We ran HSE on the (C(Si)–Ti(Si)) defect complex in 4H-carborundum (charge-state-specific ground-state geometry) (remark: not checked against measurements) and found that its min eig(P_ij), elastic dipole tensor, q = -1, E_F − E_VBM = 0 (positive for expansion) is -8.9 eV, its middle eigenvalue of the elastic dipole tensor, charge state -1, E_F at the valence band maximum (positive for lattice expansion) is -5.3 eV and its elastic dipole tensor, max. principal value (q = -1, E_F at VBM, > 0 for expansion) is 0.5 eV. When the (Hf(Al)–La(Al)) defect complex in α-aluminum(III) oxide in R-3c, rhombohedral (charge-state-specific ground-state geometry) is calculated with r²SCAN (remark: not checked against measurements), the min eig(P_ij), elastic dipole tensor, q = +1, E_F − E_VBM = 0 (positive for expansion) is 38.5 eV, the middle eigenvalue of the elastic dipole tensor, charge state +1, E_F at the valence band maximum (positive for lattice expansion) is 49.9 eV and the elastic dipole tensor, max. principal value (q = +1, E_F at VBM, > 0 for expansion) is 49.9 eV. When the (N(O)–Sn(Si)) defect complex in alpha-quartz silicon(IV) oxide (charge-state-specific ground-state geometry) is calculated with HSE (remark: the supercell may bias an open shell's anisotropy; not checked against measurements), the lowest principal elastic dipole moment at charge 0 (positive sign: defect expands the lattice) is -0.1 eV, the intermediate principal elastic dipole component, charge 0 (sign convention: positive = expansive) is 2.9 eV and the largest eigenvalue of the defect force-dipole tensor at charge 0 (positive when the defect expands the lattice) is 6.5 eV. We ran DD-r²SCAN on the (Mg(Ga)–Sn(Ga)) defect complex in monoclinic gallium sesquioxide (charge-state-specific ground-state geometry) (remark: not checked against measurements) and found that its lowest principal elastic dipole moment at charge 0 (positive sign: defect expands the lattice) is 9.4 eV, its intermediate principal elastic dipole component, charge 0 (sign convention: positive = expansive) is 11.0 eV and its largest eigenvalue of the defect force-dipole tensor at charge 0 (positive when the defect expands the lattice) is 11.8 eV. We ran r²SCAN on N on P's site next to a vacancy of P in zinc-blende InP in F-43m (in its lowest form at each charge) and found that its min eig(P_ij), elastic dipole tensor, q = -1, E_F − E_VBM = 0 (positive for expansion) is -24.8 eV, its middle eigenvalue of the elastic dipole tensor, charge state -1, E_F at the valence band maximum (positive for lattice expansion) is -23.7 eV and its elastic dipole tensor, max. principal value (q = -1, E_F at VBM, > 0 for expansion) is -13.0 eV. When the (Ba(Hf)–Sn(Hf)) defect complex in monoclinic hafnium(IV) oxide (charge-state-specific ground-state geometry) is calculated with r²SCAN (remark: the supercell may bias an open shell's anisotropy; not checked against measurements), the min eig(P_ij), elastic dipole tensor, q = -1, E_F − E_VBM = 0 (positive for expansion) is 18.2 eV, the middle eigenvalue of the elastic dipole tensor, charge state -1, E_F at the valence band maximum (positive for lattice expansion) is 24.6 eV and the elastic dipole tensor, max. principal value (q = -1, E_F at VBM, > 0 for expansion) is 37.5 eV. When the (Mg(Hf)–V(O)) defect complex in ordered Hf0.5Zr0.5O2 in Pc, monoclinic (ordered alloy, lowest-energy configuration for each charge state) is calculated with HSE (remark: not checked against measurements), the lowest principal elastic dipole moment at charge 0 (positive sign: defect expands the lattice) is -5.6 eV, the intermediate principal elastic dipole component, charge 0 (sign convention: positive = expansive) is 2.2 eV and the largest eigenvalue of the defect force-dipole tensor at charge 0 (positive when the defect expands the lattice) is 4.9 eV. We ran HSE on the (Cd(Ga)–Ge(Ga)) defect complex in alpha-gallium mononitride (charge-state-specific ground-state geometry) (remark: not checked against measurements) and found that its lowest principal elastic dipole moment at charge 0 (positive sign: defect expands the lattice) is 8.1 eV, its intermediate principal elastic dipole component, charge 0 (sign convention: positive = expansive) is 8.5 eV and its largest eigenvalue of the defect force-dipole tensor at charge 0 (positive when the defect expands the lattice) is 9.6 eV. We ran DD-r²SCAN on the (Ga(Zr)–N(O)) defect complex in m-zirconium(IV) oxide (charge-state-specific ground-state geometry) (remark: not checked against measurements) and found that its min eig(P_ij), elastic dipole tensor, q = +2, E_F − E_VBM = 0 (positive for expansion) is -3.2 eV, its middle eigenvalue of the elastic dipole tensor, charge state +2, E_F at the valence band maximum (positive for lattice expansion) is 3.1 eV and its elastic dipole tensor, max. principal value (q = +2, E_F at VBM, > 0 for expansion) is 6.3 eV. When the (Hf(La)–N(O)) defect complex in hexagonal lanthanum sesquioxide in P-3m1, trigonal (charge-state-specific ground-state geometry) is calculated with DD-r²SCAN (remark: the supercell may bias an open shell's anisotropy; not checked against measurements), the min eig(P_ij), elastic dipole tensor, q = +3, E_F − E_VBM = 0 (positive for expansion) is -0.1 eV, the middle eigenvalue of the elastic dipole tensor, charge state +3, E_F at the valence band maximum (positive for lattice expansion) is 1.6 eV and the elastic dipole tensor, max. principal value (q = +3, E_F at VBM, > 0 for expansion) is 3.8 eV. When the (Ti(Al)–Zn(Al)) defect complex in w-aluminium nitride (charge-state-specific ground-state geometry) is calculated with HSE (remark: not checked against measurements), the lowest principal elastic dipole moment at charge 0 (positive sign: defect expands the lattice) is 6.2 eV, the intermediate principal elastic dipole component, charge 0 (sign convention: positive = expansive) is 9.5 eV and the largest eigenvalue of the defect force-dipole tensor at charge 0 (positive when the defect expands the lattice) is 9.7 eV. We ran DD-r²SCAN on the (V(Te)–V(Te)) defect complex in zinc blende cadmium(II) telluride (charge-state-specific ground-state geometry) (remark: the pair may not be bound; not checked against measurements) and found that its min eig(P_ij), elastic dipole tensor, q = +4, E_F − E_VBM = 0 (positive for expansion) is 21.4 eV, its middle eigenvalue of the elastic dipole tensor, charge state +4, E_F at the valence band maximum (positive for lattice expansion) is 22.2 eV and its elastic dipole tensor, max. principal value (q = +4, E_F at VBM, > 0 for expansion) is 22.3 eV. We ran HSE on the (C(N)–C(Si)) defect complex in β-trisilicon tetranitride (charge-state-specific ground-state geometry) (remark: not checked against measurements) and found that its min eig(P_ij), elastic dipole tensor, q = -1, E_F − E_VBM = 0 (positive for expansion) is -11.3 eV, its middle eigenvalue of the elastic dipole tensor, charge state -1, E_F at the valence band maximum (positive for lattice expansion) is -3.4 eV and its elastic dipole tensor, max. principal value (q = -1, E_F at VBM, > 0 for expansion) is 6.5 eV. When the (Mg(C)–H(i)) defect complex in C (carbon) in Fd-3m, cubic (charge-state-specific ground-state geometry) is calculated with DD-r²SCAN (remark: the spin is unsure), the min eig(P_ij), elastic dipole tensor, q = +1, E_F − E_VBM = 0 (positive for expansion) is 32.7 eV, the middle eigenvalue of the elastic dipole tensor, charge state +1, E_F at the valence band maximum (positive for lattice expansion) is 41.1 eV and the elastic dipole tensor, max. principal value (q = +1, E_F at VBM, > 0 for expansion) is 41.1 eV. We ran HSEsol on the (Li(Mg)–Li(Mg)) defect complex in rock salt magnesium monoxide (charge-state-specific ground-state geometry) (remark: the supercell may bias an open shell's anisotropy; not checked against measurements) and found that its lowest principal elastic dipole moment at charge 0 (positive sign: defect expands the lattice) is -3.6 eV, its intermediate principal elastic dipole component, charge 0 (sign convention: positive = expansive) is -0.9 eV and its largest eigenvalue of the defect force-dipole tensor at charge 0 (positive when the defect expands the lattice) is 6.8 eV. When Y on Ca's site next to interstitial F in CaF2 in Fm-3m (in its lowest form at each charge) is calculated with r²SCAN (remark: the supercell may bias an open shell's anisotropy; not checked against measurements), the min eig(P_ij), elastic dipole tensor, q = +1, E_F − E_VBM = 0 (positive for expansion) is 1.5 eV, the middle eigenvalue of the elastic dipole tensor, charge state +1, E_F at the valence band maximum (positive for lattice expansion) is 4.4 eV and the elastic dipole tensor, max. principal value (q = +1, E_F at VBM, > 0 for expansion) is 4.6 eV. We ran r²SCAN on the (Ge(Y)–N(O)) defect complex in C-type yttrium sesquioxide (charge-state-specific ground-state geometry) (remark: not checked against measurements) and found that its lowest principal elastic dipole moment at charge 0 (positive sign: defect expands the lattice) is -10.6 eV, its intermediate principal elastic dipole component, charge 0 (sign convention: positive = expansive) is -9.9 eV and its largest eigenvalue of the defect force-dipole tensor at charge 0 (positive when the defect expands the lattice) is -5.6 eV. We ran HSE on the (Bi(Si)–S(Si)) defect complex in diamond cubic elemental silicon in Fd-3m, cubic (charge-state-specific ground-state geometry) and found that its min eig(P_ij), elastic dipole tensor, q = +1, E_F − E_VBM = 0 (positive for expansion) is 3.6 eV, its middle eigenvalue of the elastic dipole tensor, charge state +1, E_F at the valence band maximum (positive for lattice expansion) is 3.6 eV and its elastic dipole tensor, max. principal value (q = +1, E_F at VBM, > 0 for expansion) is 16.2 eV. We ran HSEsol on the (Y(Hf)–H(i)) defect complex in HfSiO4 (hafnium(IV) silicate) in I41/amd, tetragonal (charge-state-specific ground-state geometry) (remark: the supercell may bias an open shell's anisotropy; not checked against measurements) and found that its min eig(P_ij), elastic dipole tensor, q = +1, E_F − E_VBM = 0 (positive for expansion) is 11.4 eV, its middle eigenvalue of the elastic dipole tensor, charge state +1, E_F at the valence band maximum (positive for lattice expansion) is 16.2 eV and its elastic dipole tensor, max. principal value (q = +1, E_F at VBM, > 0 for expansion) is 17.7 eV. We ran HSE on the (C(B)–C(B)) defect complex in cubic boron nitride (charge-state-specific ground-state geometry) (remark: the pair may not be bound; not checked against measurements) and found that its min eig(P_ij), elastic dipole tensor, q = +2, E_F − E_VBM = 0 (positive for expansion) is -5.9 eV, its middle eigenvalue of the elastic dipole tensor, charge state +2, E_F at the valence band maximum (positive for lattice expansion) is -5.1 eV and its elastic dipole tensor, max. principal value (q = +2, E_F at VBM, > 0 for expansion) is -4.6 eV. We ran r²SCAN on Fe(Ga) in CuAu-type In0.5Ga0.5As (ordered alloy, lowest-energy configuration for each charge state) (remark: not checked against measurements) and found that its lowest principal elastic dipole moment at charge 0 (positive sign: defect expands the lattice) is -1.1 eV, its intermediate principal elastic dipole component, charge 0 (sign convention: positive = expansive) is -0.5 eV and its largest eigenvalue of the defect force-dipole tensor at charge 0 (positive when the defect expands the lattice) is -0.5 eV. We ran HSE on B on Ge's site next to interstitial Li in diamond-cubic Ge in Fd-3m (in its lowest form at each charge) and found that its lowest principal elastic dipole moment at charge 0 (positive sign: defect expands the lattice) is -7.9 eV, its intermediate principal elastic dipole component, charge 0 (sign convention: positive = expansive) is -6.4 eV and its largest eigenvalue of the defect force-dipole tensor at charge 0 (positive when the defect expands the lattice) is -6.4 eV. When Te on O's site in bixbyite In2O3 in Ia-3 (in its lowest form at each charge) is calculated with DD-r²SCAN (remark: not checked against measurements), the min eig(P_ij), elastic dipole tensor, q = +2, E_F − E_VBM = 0 (positive for expansion) is 20.5 eV, the middle eigenvalue of the elastic dipole tensor, charge state +2, E_F at the valence band maximum (positive for lattice expansion) is 25.3 eV and the elastic dipole tensor, max. principal value (q = +2, E_F at VBM, > 0 for expansion) is 33.9 eV. When the (C(N)–C(N)) defect complex in sinoite (disilicon dinitride oxide) (charge-state-specific ground-state geometry) is calculated with HSE (remark: not checked against measurements), the min eig(P_ij), elastic dipole tensor, q = +2, E_F − E_VBM = 0 (positive for expansion) is -7.9 eV, the middle eigenvalue of the elastic dipole tensor, charge state +2, E_F at the valence band maximum (positive for lattice expansion) is 2.7 eV and the elastic dipole tensor, max. principal value (q = +2, E_F at VBM, > 0 for expansion) is 19.2 eV.